1. grattarolaite (Fe3PO7) (R3m), (0001) plane strained biaxially by +1.2%: PBE (remark: not the ground state) strain normal to the (0001) plane -1.216 %
2. alpha-bismuth, (0001) plane strained biaxially by -1%: r2SCAN strain normal to the (0001) plane 1.602 %
3. HfZrVRe3 intermetallic (P6_3mc), (0001) plane strained biaxially by -1.5%: PBE strain normal to the (0001) plane 1.497 %
4. LaYAl2O6 (lanthanum yttrium aluminum oxide) (R32), (0001) plane strained biaxially by +2.4%: PBEsol strain normal to the (0001) plane -1.140 %
5. HgCd2Zn2S5 (mercury cadmium zinc sulfide) (R3m), (0001) plane strained biaxially by +3%: PBE strain normal to the (0001) plane -2.129 %
6. WC (P63mc), +1.2% biaxial strain in the (0001) plane: LDA strain normal to the (0001) plane -0.896 %
7. Mn3Ni6InGa2 intermetallic (P-3m1), (0001) plane strained biaxially by +1.2%: PBE strain normal to the (0001) plane -0.793 %
8. Sc2InAlO6 (scandium indium aluminum oxide) (R3), (0001) plane strained biaxially by +1%: r2SCAN strain normal to the (0001) plane -0.861 %
9. TaCrMoC3 (tantalum chromium molybdenum carbide) (P3m1), (0001) plane strained biaxially by -1%: PBE strain normal to the (0001) plane 0.930 %
10. NaAgClBr (R3m), (0001) plane strained biaxially by +2%: PBE strain normal to the (0001) plane -2.275 %
11. Ge4S7Se (P3m1), (0001) plane strained biaxially by +2%: PBE+D3(BJ) strain normal to the (0001) plane -2.098 %
12. thallium monoselenide (P6_3/mmc), (0001) plane strained biaxially by -0.5%: r2SCAN strain normal to the (0001) plane 0.297 %
13. LaBiAl2O6 (R32), +0.75% biaxial strain in the (0001) plane: PBE strain normal to the (0001) plane -0.356 %
14. Ga6AlN3As4 (R3m), (0001) plane strained biaxially by +2%: PBEsol strain normal to the (0001) plane -1.036 %
15. TaWS3Se (P3m1), (0001) plane strained biaxially by +0.5%: PBE+D3(BJ) strain normal to the (0001) plane -0.127 %
16. Mo3VS7Se (P3m1), (0001) plane strained biaxially by -0.5%: rev-vdW-DF2 strain normal to the (0001) plane 0.221 %
17. Ge2As2Te5 (P-3m1), (0001) plane strained biaxially by -1.6%: rev-vdW-DF2 strain normal to the (0001) plane 1.772 %
18. PbSi3C3Sn (P3m1), (0001) plane strained biaxially by +1.6%: r2SCAN+rVV10 strain normal to the (0001) plane -0.199 %
19. Zn2SSe (P3m1), -1.2% biaxial strain in the (0001) plane: r2SCAN strain normal to the (0001) plane 0.708 %
20. YAl3Ga2N6 (yttrium aluminum gallium nitride) (P3m1), (0001) plane strained biaxially by -2.4%: PBEsol strain normal to the (0001) plane 0.773 %
21. Ag2MnSiO4 (P-3m1), (0001) plane strained biaxially by +3%: PBE+D3(BJ) strain normal to the (0001) plane -1.454 %
22. BiCu3S3 (R-3), -0.8% biaxial strain in the (0001) plane: PBEsol strain normal to the (0001) plane 0.706 %
23. Ti5Al2C3 MAX phase, (0001) plane strained biaxially by -1.5%: r2SCAN strain normal to the (0001) plane 0.660 %
24. Ta3WMo3 (R3m), -1.5% biaxial strain in the (0001) plane: PBEsol strain normal to the (0001) plane 1.776 %
25. Au3Cu3Sn5Bi (P3m1), +2.4% biaxial strain in the (0001) plane: r2SCAN strain normal to the (0001) plane -1.507 %
26. HfMoSi2C4 (P3m1), -3% biaxial strain in the (0001) plane: r2SCAN strain normal to the (0001) plane 1.683 %
27. PbSi5N8 (R-3m), (0001) plane strained biaxially by +1.5%: PBEsol strain normal to the (0001) plane -0.573 %
28. Sc2In2Al3N7 (scandium indium aluminum nitride) (R3m), (0001) plane strained biaxially by -1%: r2SCAN strain normal to the (0001) plane 0.371 %
29. molybdenum mononitride (P6_3/mmc), (0001) plane strained biaxially by -1.6%: PBEsol strain normal to the (0001) plane 0.924 %
30. Y2Sc3AlN6 (yttrium scandium aluminum nitride) (P3m1), (0001) plane strained biaxially by +0.5%: LDA strain normal to the (0001) plane -0.249 %
31. RuCo3GeSi3 (R3), (0001) plane strained biaxially by -1.5%: PBEsol (remark: doubtful) strain normal to the (0001) plane 1.279 %
32. MgZn2O3 (magnesium zinc oxide) (P3m1), (0001) plane strained biaxially by +3%: PBE strain normal to the (0001) plane -3.290 %